Computed values

| Crystal | System | Method | Remark | Result |
|---|---|---|---|---|
| non-crystalline HfO<sub>2</sub> with 6.7 surface OH groups per square nanometer | reaction O-H* + acetone → O-(acetone·H)*, 1.19 nm² cell | HSE06-D3(BJ)//r2SCAN+rVV10 | not checked against measurements; includes a surface proton's move; one patch of a glass that a learned potential made | energy change of reaction from isolated reactants to adsorbed products -0.59 eV |
| non-crystalline SiO<sub>2</sub> with 4.1 surface OH groups per square nanometer | reaction C8H11O2Si* + H2O → C8H12O3Si + H* at a full inhibitor layer of trimethoxy(phenyl)silane (bound by SiPh(OMe)3 + H* → SiC8H11O2* + CH4O; 2.1 per nm²), 1.45 nm² cell, gas at 10 Pa | transition-state theory on HSE06-D3(BJ)//r2SCAN+rVV10 | r2SCAN+rVV10 missed its lab check on layers' densities and losses; a higher saddle may lie on the way; one patch of a glass that a learned potential made; the slab has a lower form | log10 of the net turnover frequency in s⁻¹ at 150 °C, neglecting competing reactions -12.4; log10 of the net turnover frequency in s⁻¹ at 250 °C, neglecting competing reactions -10.0; log10 of the net turnover frequency in s⁻¹ at 350 °C, neglecting competing reactions -8.4; log10 of the net turnover frequency in s⁻¹ at 450 °C, neglecting competing reactions -7.2 |
| TiN(111), with a full layer of O in the places of the next N, and H on one O in three, carrying the product of O-H* + Ru(EtCp)2 → O-Ru(EtCp)* + EtCpH | reaction Ru(EtCp)* + H2 → RuH(EtCp)* + H* (with that H on an atom that held the fragment), 0.93 nm² cell, gas at 10 Pa | transition-state theory on rev-vdW-DF2//r2SCAN+rVV10 | not checked against measurements; the precursor's own reaction is doubtful; the product can fall back, so it assumes a further step that takes 1 s; the reference surface relaxed to a lower form | log10 of the net turnover frequency in s⁻¹ at 150 °C, neglecting competing reactions -15.6; log10 of the net turnover frequency in s⁻¹ at 250 °C, neglecting competing reactions -14.7; log10 of the net turnover frequency in s⁻¹ at 350 °C, neglecting competing reactions -14.1; log10 of the net turnover frequency in s⁻¹ at 450 °C, neglecting competing reactions -13.6 |
| clean W(110) surface | reaction [C4H9S]* + Si(OH)(OtBu)3 → OH* + [C4H9S]Si(OtBu)3 (Si(OH)(OtBu)3 = tris(tert-butoxy)(hydroxy)silane) at a full inhibitor layer of butanethiol (bound by BuSH → C4H9S* + ½ H2; 6.1 per nm²), 1.48 nm² cell, gas at 10 Pa | transition-state theory on optB88-vdW//r2SCAN+rVV10 | not checked against measurements; a surface atom is drawn up, over an unknown barrier; an inhibitor lifts off the surface, over an unknown barrier; from a constrained structure, not a true saddle; with estimated vibrations | base-10 logarithm of the unimolecular rate constant from the adsorbed state in s⁻¹ at 250 °C -101.3 |